Calculated properties

| Formula | Symmetry | System | Theory | Remark | Result |
|---|---|---|---|---|---|
| InGaZnO4 | P2/m | Al on Ga's site next to a vacancy of In, Ga and Zn ordered in rows, charge -3, on the In site with 6 O at 2.15 to 2.21 Å, atom: O with 1 Al at 1.78 Å and 2 In at 2.12 Å, 1.8 Å from the defect | r²SCAN ΔSCF | such values missed their lab check | ΔE$_{B}$(O 1s) relative to the same site in the perfect lattice -1.68 eV; O 1s BE shift referenced to the mean over O sites in the pristine host -1.78 eV; O 1s initial-state CLS vs. the equivalent site in defect-free bulk -2.05 eV; screening contribution to the O 1s binding-energy shift with respect to the corresponding site in the pristine crystal 0.37 eV |
| Cl–H bond cleavage in adsorbed HCl on Ru(0001), leaving Cl* and H* | - | - | rev-vdW-DF2 | not checked against measurements | energy change of the surface reaction, each species adsorbed on its own -2.01 eV |